## O-deficient site (V_O) with added S close to the a-SiO$_{2}$/a-InGaZnO$_{4}$ interface, 0.7 Å deep in a-InGaZnO$_{4}$, measured from interface 2
HISS results
remark: one site in one model; a metastable level in HSE06; the glass itself may hold the carrier; the same calculation in HSE06 missed its lab check
+2/+1 CTL referenced to the VBM of amorphous InGaZnO$_{4}$: 3.33 eV

## carbon on the oxygen site with added hydrogen near the interface of a-HfO$_{2}$ on a-InGaZnO$_{4}$, 3.7 Å deep in a-InGaZnO$_{4}$, measured from interface 2
HSE06 results
remark: one site in one model; the glass itself may hold the carrier; the passivant doesn't stay bonded at the defect; includes a wider rearrangement of the stack; its depth differs with its charge; this method missed its lab check
+7/+5 CTL referenced to the VBM of amorphous InGaZnO$_{4}$: 2.51 eV

## nitrogen on the oxygen site with added hydrogen near the interface of a-Al$_{2}$O$_{3}$ on a-InGaZnO$_{4}$, 6.5 Å deep in a-InGaZnO$_{4}$, measured from interface 1
r2SCAN results
remark: one site in one model; a metastable level in HSE06; the glass itself may hold the carrier; the passivant doesn't stay bonded at the defect; includes a wider rearrangement of the stack; an unsure charge correction; its depth differs with its charge; the same calculation in HSE06 missed its lab check
+6/+5 CTL referenced to the VBM of amorphous InGaZnO$_{4}$: 1.42 eV
+5/+4 CTL referenced to the VBM of amorphous InGaZnO$_{4}$: 0.73 eV